Simulation summary

Compound	System	Theory	Remark	Result
a-SiO2 (4.1 OH/nm²)	reaction [C7H17NO2Si]H* + Ru(EtCp)2 → [C7H17NO2Si]Ru(EtCp)* + EtCpH (Ru(EtCp)2 = bis(ethylcyclopentadienyl)ruthenium) at a full inhibitor layer of (3-aminopropyl)triethoxysilane (bound by APTES + H* → SiC7H18NO2* + C2H6O; 1.4 per nm²), 1.45 nm² surface unit cell, gas-phase pressure of 10 Pa	transition-state theory on r²SCAN+rVV10	not checked against measurements; one patch of a glass that a learned potential made; the separated products may be too high; the slab has a lower form; with estimated vibrations	−kB d ln k_des/d(1/T) of the gaseous product at 250 °C 1.02 eV; log10 of the attempt frequency for desorption of the volatile product in s⁻¹ at 250 °C 20.5; log10 of the first-order rate constant for desorption of the gaseous product in s⁻¹ at 250 °C 10.7
Si(100)(2×1) saturated with one OH/H pair per dimer (all OH on one side of the row)	reaction O-H* + MoCl5 → O-MoCl4* + HCl, 1.18 nm² surface unit cell, gas-phase pressure of 10 Pa	transition-state theory on r²SCAN+rVV10	not checked against measurements; a lower, reacted state exists; other bonds change too	−kB d ln k_des/d(1/T) of the gaseous product at 250 °C 0.24 eV; log10 of the attempt frequency for desorption of the volatile product in s⁻¹ at 250 °C 14.6; log10 of the first-order rate constant for desorption of the gaseous product in s⁻¹ at 250 °C 12.3
a-HfO2 (6.7 OH/nm²)	reaction [C6H6N]* + Hf(OiPr)4 → OiPr* + [C6H6N]Hf(OiPr)3 (Hf(OiPr)4 = tetraisopropoxohafnium) at a full inhibitor layer of aniline (bound by aniline + OH* → C6H6N* + H2O; 4.2 per nm²), 1.19 nm² surface unit cell, gas-phase pressure of 10 Pa	transition-state theory on r²SCAN+rVV10	not checked against measurements; one patch of a glass that a learned potential made; the separated products may be too high; with estimated vibrations	−kB d ln k_des/d(1/T) of the gaseous product at 250 °C 1.02 eV; log10 of the attempt frequency for desorption of the volatile product in s⁻¹ at 250 °C 20.3; log10 of the first-order rate constant for desorption of the gaseous product in s⁻¹ at 250 °C 10.5
OH-terminated a-MoO3 (4.1 OH/nm²) as a model for molybdenum native oxide	reaction O-H* + Hf(NMe2)4 → O-Hf(NMe2)3* + HNMe2 (Hf(NMe2)4 = tetrakis(dimethylamido)hafnium) at a full inhibitor layer of bis(dimethylamino)dimethylsilane (bound by SiMe2(NMe2)2 + H* → SiC4H12N* + C2H7N; 2.0 per nm²), less one molecule per cell,, 1.46 nm² surface unit cell, gas-phase pressure of 10 Pa	transition-state theory on HSE06-D3(BJ)//r²SCAN+rVV10	not checked against measurements; its electronic state is in doubt; one patch of a glass that a learned potential made; with estimated vibrations	−kB d ln k_des/d(1/T) of the gaseous product at 250 °C 0.99 eV; log10 of the first-order rate constant for desorption of the gaseous product in s⁻¹ at 250 °C 9.2
TiN(111), with a full layer of O in the places of the next N, and H on one O in three, carrying the product of O-H* + Mo(MeCp)(CO)2(NO) → O-Mo(CO)2(NO)* + MeCpH	reaction Mo(CO)2(NO)* + H2 → Mo(CO)(NO)(H2)* + CO, 0.93 nm² cell, gas at 10 Pa	transition-state theory on rev-vdW-DF2//r²SCAN+rVV10	not checked against measurements	−kB d ln k_des/d(1/T) of the gaseous product at 250 °C 0.11 eV; log10 of the first-order rate constant for desorption of the gaseous product in s⁻¹ at 250 °C 12.8
amorphous WO3 with 4.1 OH per nm² (a model of tungsten's native oxide)	reaction O-H* + MoCl5 → O-MoCl4* + HCl at a full inhibitor layer of acetic acid (bound by AcOH + OH* → C2H3O2* + H2O; 3.4 per nm²), 1.46 nm² cell, gas at 10 Pa	transition-state theory on rev-vdW-DF2//r²SCAN+rVV10	not checked against measurements; a product has no bond to the surface, and might desorb; a surface atom is drawn up, over an unknown barrier; may be too low, as electrons probably enter the slab's coarsely sampled conduction band; one patch of a glass that a learned potential made; with estimated vibrations	−kB d ln k_des/d(1/T) of the gaseous product at 400 °C 0.25 eV; log10 of the first-order rate constant for desorption of the gaseous product in s⁻¹ at 400 °C 12.8
wurtzite CoO(0001) with 5.7 bridging OH per nm² (a model of cobalt's native oxide)	reaction Ru(tmm)(CO)3 → C7H5O3Ru* + H* (by C-H scission, and then H2O leaves to the gas; Ru(tmm)(CO)3 = tricarbonyl(trimethylenemethane)ruthenium) at a full inhibitor layer of aniline (bound by aniline + OH* → C6H6N* + H2O; 3.6 per nm²), less one molecule per cell,, 1.40 nm² cell, gas at 10 Pa	transition-state theory on optB88-vdW//r²SCAN+rVV10	not checked against measurements; other bonds change too; this method nearly closes the oxide's gap; with estimated vibrations	−kB d ln k_des/d(1/T) of the gaseous product at 250 °C 0.51 eV; log10 of the first-order rate constant for desorption of the gaseous product in s⁻¹ at 250 °C 11.9
a-TiO2 at 4.1 OH nm⁻² with surface-bound O-MoH(C5H5)2* from the Cp2MoH2 + O-H* step with H2 elimination	reaction MoH(C5H5)2* + H2 → MoH2(C5H5)2* + H* (with that H on an atom that held the fragment, and then MoC10H12 leaves to the gas), 1.46 nm² surface unit cell, gas-phase pressure of 10 Pa	transition-state theory on rev-vdW-DF2//r²SCAN+rVV10	not checked against measurements; one patch of a glass that a learned potential made; with estimated vibrations	−kB d ln k_des/d(1/T) of the gaseous product at 250 °C 0.97 eV; log10 of the first-order rate constant for desorption of the gaseous product in s⁻¹ at 250 °C 8.7
clean Pt(111) surface	reaction C5H7O2* + H2O → Hacac + OH* at a full inhibitor layer of acetylacetone (enol) (bound by Hacac → C5H7O2* + ½ H2; 2.4 per nm²), 1.67 nm² surface unit cell, gas-phase pressure of 10 Pa	transition-state theory on rev-vdW-DF2//r²SCAN+rVV10	r2SCAN+rVV10 missed its lab check on layers' densities and losses; other bonds change too	−kB d ln k_des/d(1/T) of the gaseous product at 250 °C 0.65 eV; log10 of the first-order rate constant for desorption of the gaseous product in s⁻¹ at 250 °C 12.1
β-Si3N4(0001) with 6.0 OH and 6.0 NH per nm², carrying the product of O-H* + Ru(cymene)(chd) → O-Ru(cymene)(chd·H)*	reaction Ru(cymene)(chd·H)* + H2 → RuH(cymene)* + chd·H2, 1.50 nm² surface unit cell, gas-phase pressure of 10 Pa	transition-state theory on ωB97M-V//r²SCAN+rVV10	not checked against measurements; the slab has a lower form	−kB d ln k_des/d(1/T) of the gaseous product at 250 °C 0.44 eV; log10 of the first-order rate constant for desorption of the gaseous product in s⁻¹ at 250 °C 12.3
bare Cu(111)	reaction [C6H6N]* + Hf(MeCp)2Me2 → Me* + [C6H6N]Hf(MeCp)2Me (Hf(MeCp)2Me2 = dimethylbis(methylcyclopentadienyl)hafnium) at a full inhibitor layer of aniline (bound by aniline → C6H6N* + ½ H2; 5.4 per nm²), less one molecule per cell,, 1.48 nm² cell, gas at 10 Pa	transition-state theory on optB88-vdW//r²SCAN+rVV10	not checked against measurements; a surface atom is drawn up, over an unknown barrier; with estimated vibrations	−kB d ln k_des/d(1/T) of the gaseous product at 250 °C 1.26 eV; log10 of the first-order rate constant for desorption of the gaseous product in s⁻¹ at 250 °C 6.8
a-Al2O3 (7.2 OH/nm²)	reaction O-H* + MoO2(acac)2 → O-MoO2(acac)* + Hacac (MoO2(acac)2 = bis(acetylacetonato)dioxomolybdenum) at a full inhibitor layer of bis(dimethylamino)dimethylsilane (bound by SiMe2(NMe2)2 + H* → SiC4H12N* + C2H7N; 1.8 per nm²), less one molecule per cell,, 1.11 nm² surface unit cell, gas-phase pressure of 10 Pa	transition-state theory on rev-vdW-DF2//r²SCAN+rVV10	not checked against measurements; one patch of a glass that a learned potential made; the slab has a lower form; with estimated vibrations	−kB d ln k_des/d(1/T) of the gaseous product at 250 °C 0.62 eV; log10 of the first-order rate constant for desorption of the gaseous product in s⁻¹ at 250 °C 12.0
hydroxylated ZrO2(-111) in the monoclinic phase, with 4.5 bridging OH/nm²	reaction O-H* + Ru(EtCp)(dmpd) → O-Ru(EtCp)* + Hdmpd (Ru(EtCp)(dmpd) = (2,4-dimethylpentadienyl)(ethylcyclopentadienyl)ruthenium), 1.33 nm² surface unit cell, gas-phase pressure of 10 Pa	transition-state theory on optB88-vdW//r²SCAN+rVV10	not checked against measurements	−kB d ln k_des/d(1/T) of the gaseous product at 250 °C 0.78 eV; log10 of the first-order rate constant for desorption of the gaseous product in s⁻¹ at 250 °C 11.5
a-InGaZnO4 (6.9 OH/nm²)	reaction O-H* + Hf(MeCp)2Me(OMe) → O-Hf(MeCp)2Me* + MeOH (Hf(MeCp)2Me(OMe) = methoxo(methyl)bis(methylcyclopentadienyl)hafnium), 1.16 nm² surface unit cell, gas-phase pressure of 10 Pa	transition-state theory on HSE06-D3(BJ)//r²SCAN+rVV10	not checked against measurements; one patch of a glass that a learned potential made; the slab has a lower form; with estimated vibrations	−kB d ln k_des/d(1/T) of the gaseous product at 250 °C 0.97 eV; log10 of the first-order rate constant for desorption of the gaseous product in s⁻¹ at 250 °C 7.8
amorphous Ta2O5 with 4.7 OH nm⁻² after the reaction O-H* + MoOCl4 → O-MoOCl3* + HCl	reaction MoOCl3* + H2 → MoHOCl2* + HCl, 1.27 nm² surface unit cell, gas-phase pressure of 10 Pa	transition-state theory on r²SCAN+rVV10	not checked against measurements; one patch of a glass that a learned potential made; the precursor's own reaction is doubtful; the slab has a lower form	−kB d ln k_des/d(1/T) of the gaseous product at 250 °C 0.38 eV; log10 of the attempt frequency for desorption of the volatile product in s⁻¹ at 250 °C 14.8; log10 of the first-order rate constant for desorption of the gaseous product in s⁻¹ at 250 °C 11.2
hydroxylated rutile SnO2 (110) slab with 4.7 terminal OH/nm² and 4.7 bridging OH/nm²	reaction C3H9OSi* + H* → C3H10OSi at a full inhibitor layer of (dimethylamino)trimethylsilane (bound by SiMe3(NMe2) + H* → SiC3H9* + C2H7N; 2.3 per nm²), 1.29 nm² surface unit cell	transition-state theory on ωB97M-V//r²SCAN+rVV10	r2SCAN+rVV10 missed its lab check on layers' densities and losses; sensitive to the slab's thickness	−kB d ln k_des/d(1/T) of the gaseous product at 250 °C 2.16 eV; log10 of the first-order rate constant for desorption of the gaseous product in s⁻¹ at 250 °C -2.0